amorphous InGaZnO<sub>4</sub>, Ga atom (bonded to 4 O; 3.08 Å from the defect) at interstitial H (charge -1; as a hydroxyl; nearest metals Zn at 2.2 Å, Ga at 2.4 Å, Ga at 2.6 Å, In at 2.7 Å and Ga at 3.1 Å)
functional: r2SCAN
remark: such values missed their lab check; a learned potential made the glass; the structure isn't a minimum in HSE06; metals trap two of the electrons, and in HSE06 such forms are almost never as stable as charge +1; includes a lasting rearrangement of the glass
C_Q(⁷¹Ga): -15.3 MHz
quadrupolar asymmetry parameter η<sub>Q</sub>: 0.69

amorphous multicomponent oxide with In, Ga and Zn cations in a mole ratio of 4:1:1, Ga atom (neighbours O at 1.88, 1.90, 1.92 and 1.96 Å; H at 1.79 Å; nearest metal In at 3.11 Å; 1.79 Å from the defect) at an O vacancy holding one H (charge +1; as H on metal; the missing O was bonded to 2 In, 1 Ga and 1 Zn; nearest metals Ga at 2.0 Å, Zn at 2.2 Å, In at 2.4 Å, In at 2.6 Å and In at 2.8 Å)
functional: LAK on r2SCAN geometries
remark: such values missed their lab check; a learned potential made the glass; the sign means little, as η is near 1
C_Q(⁷¹Ga): -10.4 MHz
quadrupolar asymmetry parameter η<sub>Q</sub>: 0.99

amorphous multicomponent oxide with In, Ga and Zn cations in a mole ratio of 2:2:1, Ga atom (bonded to 5 O at 1.83 to 2.19 Å), undefected host, quenched structure no. 4
functional: LAK on r2SCAN geometries
remark: such values missed their lab check; a learned potential made the glass; the sign means little, as η is near 1
C_Q(⁷¹Ga): -11.9 MHz

amorphous Ga-Zn oxide (Ga:Zn = 1:1), Ga atom (bonded to 4 O; 3.07 Å from the defect) at an O vacancy holding one H (charge +1; as H on metal; the missing O was bonded to 2 Ga and 2 Zn; nearest metals Zn at 1.6 Å, Zn at 1.9 Å, Ga at 3.1 Å, Zn at 3.1 Å and Ga at 3.2 Å)
functional: HSE06 on r2SCAN geometries
remark: such values missed their lab check; a learned potential made the glass; includes a lasting rearrangement of the glass
C_Q(⁷¹Ga): -26.0 MHz

amorphous multicomponent oxide with In, Ga and Zn cations in a mole ratio of 1:2:1, Ga atom (with a share of the trapped electrons; neighbours O at 1.83, 1.86 and 1.89 Å; nearest metal In at 2.70 Å; 4.4 Å from the defect) at interstitial H (charge -1; as a hydroxyl; nearest metals In at 2.6 Å, Ga at 2.6 Å, In at 2.6 Å, Ga at 2.9 Å and Ga at 3.3 Å)
functional: LAK on r2SCAN geometries
remark: such values missed their lab check; a learned potential made the glass; metals trap two of the electrons, and in HSE06 such forms are almost never as stable as charge +1; includes a lasting rearrangement of the glass
C_Q(⁷¹Ga): -9.2 MHz
quadrupolar asymmetry parameter η<sub>Q</sub>: 0.39

amorphous Ga<sub>2</sub>O<sub>3</sub>, Ga atom (with a share of the trapped electrons; neighbours O at 1.88, 1.94, 2.04 and 2.07 Å; nearest metal Ga at 2.60 Å; 1.63 Å from the defect) at an O vacancy (charge 0; the missing O was bonded to 3 Ga; nearest metals Ga at 1.4 Å, Ga at 1.6 Å, Ga at 2.1 Å, Ga at 3.0 Å and Ga at 3.4 Å)
functional: r2SCAN
remark: such values missed their lab check; a learned potential made the glass
C_Q(⁷¹Ga): -21.1 MHz
quadrupolar asymmetry parameter η<sub>Q</sub>: 0.15

amorphous multicomponent oxide with In, Ga and Zn cations in a mole ratio of 10:1:1, Ga atom (bonded to 4 O; 2.35 Å from the defect) at interstitial H (charge -1; as a hydroxyl; nearest metals Ga at 2.4 Å, In at 2.4 Å, Zn at 2.6 Å, In at 2.8 Å and In at 3.1 Å)
functional: LAK on r2SCAN geometries
remark: such values missed their lab check; a learned potential made the glass; metals trap two of the electrons, and in HSE06 such forms are almost never as stable as charge +1; includes a lasting rearrangement of the glass
C_Q(⁷¹Ga): 19.2 MHz

amorphous multicomponent oxide with In, Ga and Zn cations in a mole ratio of 1:1:2, Ga atom (bonded to 5 O at 1.84 to 2.19 Å), undefected host, quenched structure no. 3
functional: HSE06 on r2SCAN geometries
remark: such values missed their lab check; a learned potential made the glass
C_Q(⁷¹Ga): -20.9 MHz